Simulation summary

Crystal, Symmetry, Theory, Average formation energy E_f for a vacancy set [eV]
InAg8, I4/mmm, r²SCAN, 0.69
AlGa2Co, Cmcm, r²SCAN, 0.76
VTi4Ge3, I4/mcm, r²SCAN, 1.97
CoMoTi4, Cmmm, r²SCAN, 1.56